Computed values

At the HSE06 level, a substitutional N impurity at the O site neighboring a substitutional Ge impurity at the Zr site in baddeleyite (zirconium oxide) (charge 0, spin 1/2, on the O site with 3 Zr at a mean 2.09 Å, about C1 symmetry, nucleus: O with 1 Ge at 2.00 Å and 3 Zr at 2.18 to 2.34 Å, 2.9 Å from the atom with the most spin) (remark: this charge is never the stable one) shows an isotropic ¹⁷O hyperfine constant A_iso of -3.27 MHz, a ¹⁷O anisotropic hfi parameter (A∥ − a)/2 of -2.74 MHz, a nuclear quadrupole coupling constant of ¹⁷O of -3.42 MHz, an asymmetry of the EFG tensor of 0.23, an integrated spin magnetization in the atom's Voronoi volume of 0.014 electrons and a p contribution to the site's PAW-sphere spin magnetisation of 0.011 electrons.
According to PBEsol on HSE06 geometries, a substitutional vanadium impurity at the Al site in alpha-aluminium oxide (charge +1, spin 1/2, about C1 symmetry, nucleus: O with 1 V at 1.80 Å and 3 Al at 1.91 to 2.07 Å, 1.8 Å from the atom with the most spin) has an isotropic ¹⁷O hyperfine constant A_iso of 3.75 MHz, a ¹⁷O anisotropic hfi parameter (A∥ − a)/2 of 1.27 MHz, a nuclear quadrupole coupling constant of ¹⁷O of 1.65 MHz and an integrated spin magnetization in the atom's Voronoi volume of -0.021 electrons.
At the r²SCAN on HSE06 geometries level, an O vacancy neighboring a substitutional Zn impurity at the Ga site in β-gallia [C2/m, no. 12] (charge 0, spin 1/2, on the O site with 3 Ga at a mean 1.91 Å and the Ga site with 6 O at a mean 2.00 Å, about C1 symmetry, nucleus: O with 3 Ga at 1.84 to 1.95 Å, 1.85 Å from the atom with the most spin) (remark: this charge is never the stable one; in a test radical the isotropic part was over 25% off the all-electron value) shows an isotropic ¹⁷O hyperfine constant A_iso of -52.4 MHz and a ¹⁷O anisotropic hfi parameter (A∥ − a)/2 of -10.5 MHz.
At the PBEsol on HSE06 geometries level, a substitutional Ti impurity at the Hf site neighboring a substitutional C impurity at the O site in m-hafnium dioxide (charge +1, spin 1/2, on the O site with 3 Hf at a mean 2.08 Å, about C1 symmetry, nucleus: O with 3 Hf at 2.03 to 2.13 Å, 2.82 Å from the atom with the most spin) (remark: this charge is never the stable one) shows an isotropic ¹⁷O hyperfine constant A_iso of -14.6 MHz, a ¹⁷O anisotropic hfi parameter (A∥ − a)/2 of -4.80 MHz, a nuclear quadrupole coupling constant of ¹⁷O of 0.70 MHz and an integrated spin magnetization in the atom's Voronoi volume of 0.036 electrons.